Calculated properties

Formula & Space group & Case & Method & Result & observed \\
\hline
lanthanum yttrium oxide (La$_3$YO$_6$) & No. 156 & point defect F$_{\mathrm{O}}$ (site 2 of 6), 16.7% F-doped & PBE & lattice constant a 3.841 Å; lattice constant c 12.56 Å; mean distance from the doped site to its 4 nearest neighbours 2.460 Å; change in volume per atom 0.574 % & - \\
titanium vanadium silicide (TiVSi$_4$) & No. 11 & point defect Zn$_{\mathrm{Si}}$ (site 3 of 4), 12.5% Zn-doped & r2SCAN & lattice constant a 6.776 Å; lattice constant b 3.557 Å; lattice constant c 6.995 Å; mean distance from the doped site to its 12 nearest neighbours 2.714 Å; change in volume per atom 0.630 % & - \\
niobium tungsten sulfide (NbW$_3$S$_8$) & No. 187 & point defect Se$_{\mathrm{S}}$ (site 3 of 4), 1/24 substitution & PBE+D3(BJ) & lattice constant a 3.193 Å; lattice constant c 24.15 Å; mean distance from the doped site to its 3 nearest neighbours 2.537 Å; change in volume per atom 0.623 % & - \\
ordered W$_{0.5}$Mo$_{0.5}$Si$_2$ & No. 12 & - & PBEsol & lattice constant a 8.457 Å; lattice constant b 3.201 Å; lattice constant c 6.401 Å; density 8.120 g/cm³; mean distance to the nearest neighbour 2.594 Å; β of the conventional cell 112.2 ° & - \\
intermetallic LiIn & No. 221 & - & r2SCAN & lattice constant a 3.357 Å & - \\
indium gallium gold antimonide (InGa$_2$AuSb$_4$) & No. 6 & - & PBE & lattice constant a 7.585 Å; lattice constant b 4.460 Å; lattice constant c 7.831 Å; density 6.187 g/cm³; mean distance to the nearest neighbour 2.712 Å; mean distance from Au to its 4 nearest neighbours 2.699 Å & - \\
magnesium zinc chloride (Mg$_2$ZnCl$_6$) & No. 12 & - & PBE+D3(BJ) & lattice constant a 6.221 Å; lattice constant b 10.78 Å; lattice constant c 6.203 Å; density 2.768 g/cm³; mean distance to the nearest neighbour 2.480 Å; β of the conventional cell 109.5 ° & - \\
TaAs2 & C2/m & P substituting for As (5-fold site), 8.33% P & PBEsol & lattice constant a 9.291 Å; lattice constant b 3.367 Å; lattice constant c 7.737 Å; mean distance from the doped site to its 5 nearest neighbours 2.653 Å; change in volume per atom -0.864 % & - \\
ordered Si$_{0.125}$Ge$_{0.875}$ & No. 215 & - & PBEsol & lattice constant a 5.649 Å & - \\
MoCu2Al & P4/mmm & - & PBE & lattice constant a 2.784 Å; lattice constant c 6.956 Å; density 7.699 g/cm³; mean distance to the nearest neighbour 2.584 Å; shortest distance between two atoms 2.539 Å & - \\
NbNiAl2 & I-4m2 & - & PBE & lattice constant a 3.803 Å; lattice constant c 8.203 Å & - \\
B20 manganese monogermanide & - & - & PBE & lattice constant a 4.759 Å; density 7.862 g/cm³; mean distance to the nearest neighbour 2.420 Å; shortest distance between two atoms 2.420 Å & a = 4.795 Å (B20 (FeSi type), X-ray powder diffraction) \\
Ge2SiC & Cm & - & PBEsol & lattice constant a 11.62 Å; lattice constant b 3.549 Å; lattice constant c 6.297 Å & - \\
ordered AlP$_{0.8}$As$_{0.2}$ & No. 160 & point defect S$_{\mathrm{As}}$, 1/4 substitution & LDA & lattice constant a 3.869 Å; lattice constant c 47.19 Å; mean distance from the doped site to its 4 nearest neighbours 2.413 Å; change in volume per atom -1.040 % & - \\
Ga2SeS & P-6m2 & P substituting for S, 25% P & r2SCAN+D3(BJ) & lattice constant a 3.701 Å; lattice constant c 15.52 Å; mean distance from the doped site to its 3 nearest neighbours 2.264 Å; change in volume per atom 0.184 % & - \\
Pb$_4$SnSe$_4$Te & No. 160 & - & PBEsol & lattice constant a 4.341 Å; lattice constant c 53.17 Å & - \\
cobalt nickel boride (CoNiB) & No. 46 & point defect Mn$_{\mathrm{Co}}$, 12.5% Mn-doped & r2SCAN & lattice constant a 4.187 Å; lattice constant b 4.997 Å; lattice constant c 4.981 Å; mean distance from the doped site to its 15 nearest neighbours 2.476 Å; change in volume per atom 1.167 % & - \\
Mg$_3$NF$_3$ & No. 221 & - & PBEsol & lattice constant a 4.215 Å & a = 4.216 Å (cubic, powder X-ray diffraction) \\
TiSn$_3$S$_6$Se$_2$ & No. 8 & - & PBE & lattice constant a 12.64 Å; lattice constant b 7.635 Å; lattice constant c 7.315 Å & - \\
ordered Sn$_{0.25}$Si$_{0.25}$Ge$_{0.5}$ & No. 156 & point defect As$_{\mathrm{Ge}}$ (site 1 of 6), 1/18 substitution & PBE & lattice constant a 4.193 Å; lattice constant c 20.50 Å; mean distance from the doped site to its 4 nearest neighbours 2.616 Å; change in volume per atom 0.607 % & - \\
rocksalt niobium(IV) carbide & - & - & PBE & lattice constant a 4.486 Å; density 7.722 g/cm³; mean distance to the nearest neighbour 2.243 Å; mean distance from Nb to its 6 nearest neighbours 2.243 Å & a = 4.47 Å (face centered cubic), density 7.6 g/cm³ (given as specific gravity) \\
In$_2$GaPAs$_2$ & No. 156 & point defect Pb$_{\mathrm{In}}$ (next to 3 As and 1 P), 1/8 substitution & PBE & lattice constant a 4.243 Å; lattice constant c 10.45 Å; mean distance from the doped site to its 4 nearest neighbours 2.733 Å; change in volume per atom 1.893 % & - \\
LiAgTa2O6 & R3 & Sn substituting for Ta (site 1 of 2), 1 in 8 & PBEsol & lattice constant a 5.342 Å; lattice constant c 13.88 Å; mean distance from the doped site to its 6 nearest neighbours 2.060 Å; change in volume per atom 0.175 % & - \\
titanium manganese boride (TiMnB) & No. 69 & - & PBEsol & lattice constant a 4.369 Å; lattice constant b 7.129 Å; lattice constant c 7.704 Å; density 6.290 g/cm³; mean distance to the nearest neighbour 2.222 Å; mean distance from Ti to its 15 nearest neighbours 2.586 Å & - \\